Computed values

formula & symmetry & system & method & remark & result \\
\hline
Ga dangling bond (backed by three N) with added H near the interface of SiO2 on the polar faces of GaN & - & 0.7 Å into the GaN from interface 1, the Ga face, (0001), of GaN against SiO2 & HSE06 hybrid DFT & one site in one model; shallow levels aren't counted; a lower structure may be missing; the passivant doesn't stay bonded at the defect; the defect moves or rebonds away from this site; its depth differs with its charge & stable charge with the Fermi level at the VBM of GaN 2 e; stable charge with the Fermi level at the CBM of GaN 0.00 e \\
reaction of adsorbed cyclo[CCHCHCH(O)CHCH] with adsorbed O to adsorbed cyclo[CCCHCH(O)CHCH] and OH on Ru(10$\bar{1}$5) & - & - & optB88-vdW//rev-vdW-DF2 & the same calculation in rev-vdW-DF2 missed its lab check & activation barrier from the separately adsorbed reactants 1.66 eV \\
initially clean Pt(111) after adsorption of 15.0 Cl atoms per nm² & - & reaction 1/2 Cl2(g) → Cl(surface), 0.80 nm² cell & rev-vdW-DF2//r²SCAN+rVV10 & r2SCAN+rVV10 missed its lab check; a rebuilt layer, which a real surface needn't reach; r2SCAN+rVV10's magnetism here may be an artefact & mean reaction energy (from zero up to this coverage) -1.00 eV; mean reaction energy (from 11.2 per nm² up to this coverage) -0.60 eV \\
F–P bond scission of PF* to F* + P* over the Al/Ir termination of IrAl(110) & - & - & r²SCAN+rVV10//rev-vdW-DF2 & the same calculation in rev-vdW-DF2 missed its lab check; an adsorbate has partly split; the saddle has no imaginary mode on a rigid slab; the saddle is mainly another motion than the bond's breaking & activation barrier from the adsorbed reactant 0.09 eV \\
Ir (iridium) & Fm$\bar{3}$m & substitutional Sn on the Ir site at the (111) intrinsic stacking fault & RPBE on r²SCAN geometries & not checked against measurements & segregation energy (on the site nearest the fault plane, negative if bound) -0.259 eV \\
protonolysis reaction TiI₄ + HN(CH₃)₂ → Ti(N(CH₃)₂)I3 + HI in the gas phase & - & - & transition-state theory with Eckart tunneling on PBE0-D3(BJ)//ωB97X-D3(BJ) & the same calculation in ωB97M-V missed its lab check on rates & log10 of the rate constant in cm³ molecule⁻¹ s⁻¹ (100 °C, high-pressure limit) -16.2; log10 of the rate constant in cm³ molecule⁻¹ s⁻¹ (200 °C, high-pressure limit) -15.6; log10 of the rate constant in cm³ molecule⁻¹ s⁻¹ (300 °C, high-pressure limit) -15.2; log10 of the rate constant in cm³ molecule⁻¹ s⁻¹ (400 °C, high-pressure limit) -14.9 \\
monoclinic Hf$_{0.5}$Zr$_{0.5}$O$_{2}$ (P21/c) alloyed with Al and Ta at 12.5% and 12.5% of the metal sites, respectively & - & stress-free, one quasi-random Hf12Zr12Al4Ta4O64 cell & r²SCAN+rVV10 & not checked against measurements & mean optical permittivity 4.69 \\
gaseous ScCl3 & - & 10 Pa in 100 Pa of N2 & unimolecular rate theory on r²SCAN-D4//PBE0-D3(BJ) & the same calculation in ωB97M-V missed its lab check on main-group rates; the vapour is mostly oligomers, which may decompose faster; faster routes may be missing & log10 of an upper bound on the total one-step unimolecular decomposition rate by way of monomers in s⁻¹ (100 °C) -62.9; log10 of an upper bound on the total one-step unimolecular decomposition rate by way of monomers in s⁻¹ (200 °C) -45.4; log10 of an upper bound on the total one-step unimolecular decomposition rate by way of monomers in s⁻¹ (300 °C) -34.2; log10 of an upper bound on the total one-step unimolecular decomposition rate by way of monomers in s⁻¹ (400 °C) -26.3 \\
InGaZnO$_{4}$ (IGZO) & P2/m & vanadium-for-Ga substitution, with its cations ordered, net spin 0 μB at charge +2 and 1 μB at charge +1 & DD-r²SCAN & such barriers missed their lab check, and real ones can be far lower & classical capture barrier from the configuration-coordinate curves (electron capture at charge +2) 0.17 eV; Marcus capture barrier (electron capture at charge +2) 0.21 eV; classical capture barrier from the configuration-coordinate curves (hole capture at charge +1) 0.11 eV; Marcus capture barrier (hole capture at charge +1) 0.07 eV \\
gaseous ZnPh2⁻ & - & doublet, anion of: diphenylzinc & ωB97X-D3(BJ) & the ion is at best metastable & Hirshfeld charge on the Zn atom 0.04 e; Hirshfeld charge on each phenyl ligand -0.52 e; Hirshfeld spin population on the Zn atom 0.73; Hirshfeld spin population on each phenyl ligand 0.14 \\
one adsorbed Rh atom on the bare (110) surface of InP & - & - & transition-state theory on r²SCAN+rVV10 & this method missed its lab check on barriers; it lies within the top layers, so is no ordinary adatom & rate per path of hopping in the easiest direction (25 °C) 21000 s⁻¹; rate per path of hopping in the easiest direction (100 °C) 850000 s⁻¹; rate per path of hopping in the easiest direction (250 °C) 5.9e+07 s⁻¹; rate per path of hopping in the easiest direction (400 °C) 6.2e+08 s⁻¹ \\
gaseous BH2(NMe3)⁺ & - & singlet, cation of: dihydrido(trimethylamine)boron & ωB97X-D3(BJ) & - & B-H distance (center to ligand) 1.187 Å; B-N distance 1.526 Å; H-B-H angle 127 degrees; H-B-N angle 117 degrees \\
Si-substituted perovskite SrHfO$_{3}$ (1 Si on Hf sites per 8 formula units) & - & stress-free, space group R-3, pseudocubic axes a ≤ b ≤ c & r²SCAN+rVV10 & this method missed its lab check & soft-mode frequency along a 79 cm-1; soft-mode frequency along b 79 cm-1; soft-mode frequency along c 79 cm-1; soft-mode share of the ionic permittivity along a 0.12; soft-mode share of the ionic permittivity along b 0.12; soft-mode share of the ionic permittivity along c 0.12 \\
the 180° domain wall on (010) in polar orthorhombic (Pca21) Hf0.875Ti0.125O2 & - & with the tetragonal pattern kept and the polar layers in register, one random arrangement of 216 sites & HSE06 on r²SCAN+rVV10 geometries & not checked against measurements & wall energy 216 mJ/m²; mean barrier for the wall to move one step, held flat (with oxygen staying in its cation tetrahedron) 83 mJ/m² \\
hydrolysis of the Ge–O bond in the GeO$_{2}$ cluster model GeCl$_{2}$(OH)-OGeH$_{3}$ by H2O in aqueous solution & - & 3 further explicit waters, in pure water, associative path & ωB97M-V/SMD//B3LYP-D4 & this method missed its lab check & Gibbs energy barrier at 25 °C (largest rise from the reactants or any minimum reached first) 29.4 kJ/mol; log10 of the Eyring rate per bond in s⁻¹ (25 °C, in pure water) 7.6 \\
tetragonal P4mm BaTiO$_{3}$(001) slab between two Ni-terminated NiAl(001) contacts held at the same potential & - & 17 cation planes thick, ending in BaO, CsCl-type NiAl strained to fit the film, abrupt single-domain model & RPBE on r²SCAN+rVV10 geometries & the same calculation in r2SCAN+rVV10 missed its lab check; includes any change in the interface's bonding & change in the electron barrier on polarization switching (pointing away from the electrode minus toward it) 0.21 eV \\
alpha-quartz silica & P3$_{2}$21 & P–Sn complex (P$_{Si}$–Sn$_{Si}$), charge +1, atom: O with 1 P at 1.52 Å and 1 Sn at 1.98 Å, 1.5 Å from the defect & HSE06 ΔSCF on r²SCAN geometries & such values missed their lab check & core-level O 1s binding-energy shift (relative to the perfect crystal) 1.87 eV \\
cyclo[CCH(O)CH$_{2}$CH$_{2}$CCHCH$_{2}$CH$_{2}$]* + * → cyclo[CCH(O)CH$_{2}$CH$_{2}$CCHCH$_{2}$CH]* + H* over Rh(111) & - & - & harmonic transition-state theory on r²SCAN+rVV10//rev-vdW-DF2 & the same calculation in rev-vdW-DF2 missed its lab check on barriers; the slab's lower magnetic state isn't used & log10 of the forward rate constant in s⁻¹ (200 °C) 11.1; log10 of the forward rate constant in s⁻¹ (300 °C) 11.5; log10 of the forward rate constant in s⁻¹ (400 °C) 11.8; log10 of the backward rate constant in s⁻¹ (300 °C, per site at unit coverages) 6.7 \\
Mo$_{3}$Si (trimolybdenum silicide) & Pm$\bar{3}$n & bound F–vacancy pair, with the vacancy on the Si site,, F next to 5 Mo, including the vacancy's formation, F taken from HF with release of H2, removed Si referred to the pure element & PBEsol on rescaled r²SCAN geometries & not checked against measurements & solution energy (without zero-point energy) 5.65 eV; solution energy (with zero-point energy from r2SCAN) 5.59 eV \\
gaseous AsH2(NCO) & - & name: (isocyanato)arsine & PBE0-D3(BJ)//ωB97X-D3(BJ) & not checked against measurements & vertical ionization energy 9.92 eV; adiabatic ionization energy 9.51 eV; adiabatic electron affinity 0.68 eV; anion vertical detachment energy 2.60 eV \\
threefold-coordinated Si with a dangling bond and three Si neighbours near the interface of SiO$_{2}$ with Si$_{0.75}$Ge$_{0.25}$(001) pseudomorphically strained to Si & - & 0.8 Å into the Si0.75Ge0.25 from interface 2, total charge 0, reaction: Si• + H2 → Si-H + H & HISS & one path at one site in one model; the released atom ends up bonded, not free; an end point may not be fully relaxed; the path dips below its end; the same calculation in HSE06 missed its lab check & energy of the final state relative to the neutral dangling bond alone and H2 in the gas 0.56 eV \\
bixbyite indium oxide & Ia$\bar{3}$ & P-for-O substitution (P$_{O}$), charge +5, P relaxed off the site, like an interstitial beside a vacancy, no free-carrier scattering, 1e20 defects/cm³ & r²SCAN + T-matrix and Boltzmann transport & this method missed its lab check on dopants that give free carriers; the defect's scattering is probably a little low; may not be converged in the phonon mesh; rough, as an atom is too loosely held to be harmonic & lattice thermal conductivity at 200 K 6.70 W/(m K); lattice thermal conductivity at 400 K 4.76 W/(m K); lattice thermal conductivity at 600 K 3.85 W/(m K) \\
9R Li & R-3m & - & r²SCAN + Boltzmann transport & - & phonon-limited resistivity at 373 K (along a) 12.1 μΩ cm; phonon-limited resistivity at 373 K (along c) 11.4 μΩ cm; phonon-limited resistivity at 373 K (averaged over directions) 11.8 μΩ cm \\
gaseous Ba(iPr-amd)2 & - & iPr-amd: N,N'-diisopropylacetamidinato & PBE0-D3(BJ) & - & shortest Ba-N distance (centre to ligand) 2.605 Å; longest Ba-N distance (centre to ligand) 2.642 Å; intrinsic atomic orbital charge on the central Ba 1.81 e; Bader charge on the central Ba 1.57 e \\
amorphous Si$_{3}$N$_{4}$, surface groups: 4.3 NH$_{2}$/nm² + 4.3 NH/nm² & - & MoO2Cl2 adsorbed on a full inhibitor layer of acetylacetone (enol) (bound by Hacac + NH2* → C5H7O2* + NH3; 3.4 per nm²), less one molecule per cell,, 1.16 nm² cell & transition-state theory on HSE06-D3(BJ)//r²SCAN+rVV10 & not checked against measurements; one patch of a glass that a learned potential made; the slab has a lower form; with estimated vibrations & Arrhenius activation energy of molecular desorption (400 °C) 0.94 eV; log10 of the rate constant of molecular desorption in s⁻¹ (250 °C) 9.3; log10 of the rate constant of molecular desorption in s⁻¹ (400 °C) 11.4; log10 of the rate constant of molecular desorption in s⁻¹ (550 °C) 12.6 \\
Si$_{0.5}$Ge$_{0.5}$(100)-(2×1) with H-capped dimers (one H per dimer atom) and adsorbed SiH$_{3}$ & - & coverage 0.82 per nm², intact & r²SCAN+rVV10 & one random arrangement of the alloy; at best metastable, as a reacted form is lower in r2SCAN+rVV10; a bond of the surface opens & net Bader charge on the adsorbate 0.01 e; vacuum level shift on adsorption 0.03 eV; magnitude of the adsorbate's Hirshfeld spin moment 0.09 μB \\
amorphous phase of In-Ga-Zn-O with 2:1:3 cation stoichiometry & - & O atom (bonded to 2 In and 1 Zn at 1.96 to 2.06 Å), defect-free, quenched sample 2 & r2SCAN meta-GGA & such values missed their lab check; a learned potential made the glass & quadrupole coupling C_Q of ¹⁷O -3.60 MHz; field-gradient asymmetry η 0.72 \\
RuSi (ruthenium monosilicide) & Pm$\bar{3}$m & Ru lattice sites left vacant at random, 2.8 per 100 lattice sites, or 6% of the Ru sites & r²SCAN on PBEsol geometries & - & density of states at the Fermi level 0.17 states/(eV atom) \\
isolated neutral Ni–Sr atom pair & - & lowest electronic state found, relative to the separate atoms & scalar-relativistic LDA & not checked against measurements & interaction energy (1.2 Å apart) 36.23 eV; interaction energy (1.3 Å apart) 20.78 eV; interaction energy (1.4 Å apart) 11.13 eV; interaction energy (1.5 Å apart) 5.192 eV; interaction energy (1.6 Å apart) 1.594 eV; interaction energy (1.8 Å apart) -1.777 eV \\
BH$_{3}$(CO) → BH$_{3}$ + CO (gas phase) & - & - & B2GP-PLYP-D3(BJ)//ωB97X-D3(BJ) & not checked against measurements & bond dissociation energy at 0 K 1.02 eV \\
bare (110) face of NiAl & - & O atom (bonded to C and Ti, and to Al of the surface; one of 3 alike) of intact adsorbed Ti(OMe)4, coverage 1.08 per nm² & r²SCAN+rVV10 & - & bond length O-C 1.43 Å; bond length O-Ti 2.02 Å; bond length O-Al (to the surface) 1.88 Å; height above the adsorbate-free surface's top heavy atom 2.0 Å \\
diamond-cubic Ge & Fd-3m & interstitial Hf, in the lowest form on its migration path & HSE06 hybrid DFT & the same calculation in r2SCAN missed its lab check & lowest principal value of the elastic dipole (positive if it expands the crystal) (charge +2, Fermi level at the valence band top) 9.2 eV; middle principal value of the elastic dipole (positive if it expands the crystal) (charge +2, Fermi level at the valence band top) 9.2 eV; highest principal value of the elastic dipole (positive if it expands the crystal) (charge +2, Fermi level at the valence band top) 12.2 eV \\